First-principles data

- OH-terminated amorphous SiO2 (4.1 OH nm⁻²), bis(ethylcyclopentadienyl)ruthenium adsorbed on a full inhibitor layer of octylphosphonic acid (bound by OctPO3H2 + OH* → PC8H18O3* + H2O; 4.1 per nm²), 1.45 nm² periodic slab model: r2SCAN+rVV10 (remark: not checked against measurements; one patch of a glass that a learned potential made; the slab has a lower form) adsorption energy of the intact molecule, negative when bound -0.62 eV
- OH-terminated amorphous HfO2 (6.7 OH nm⁻²), HfCl4 adsorbed on a full inhibitor layer of 1-hexyne (bound by BuCCH + OH* → C6H9* + H2O; 5.0 per nm²), 1.19 nm² periodic slab model: HSE06-D3(BJ)//r2SCAN+rVV10 (remark: not checked against measurements; one patch of a glass that a learned potential made) adsorption energy of the intact molecule, negative when bound -0.52 eV
- clean tungsten (110) surface, (cyclopentadienyl)tris(dimethylamido)hafnium adsorbed on a full inhibitor layer of octylphosphonic acid (bound by OctPO3H2 → PC8H18O3* + ½ H2; 5.4 per nm²), 1.48 nm² periodic slab model: optB88-vdW//r2SCAN+rVV10 (remark: not checked against measurements) adsorption energy of the intact molecule, negative when bound -0.91 eV
- TiN(100) (clean surface), Mo(CO)6 adsorbed on a full inhibitor layer of pivalic acid (bound by tBuCOOH → C5H9O2* + ½ H2; 3.9 per nm²), 1.78 nm² periodic slab model: optB88-vdW//r2SCAN+rVV10 (remark: not checked against measurements; its electronic state is in doubt; the reference layer relaxed to a lower form) adsorption energy of the intact molecule, negative when bound -0.53 eV
- clean ruthenium (0001) surface, tricarbonyl(trimethylenemethane)ruthenium adsorbed on a full inhibitor layer of CF3C2H4SH (bound by CF3C2H4SH → C3H4SF3* + ½ H2; 5.7 per nm²), 1.57 nm² periodic slab model: r2SCAN+rVV10 (remark: not checked against measurements) adsorption energy of the intact molecule, negative when bound -0.31 eV